DFT results

DFT (r2SCAN) predicts that rutile tungsten dioxide (P42/mnm) (remark: without LO-TO splitting) has a top zone-centre optical mode of 720 cm^-1.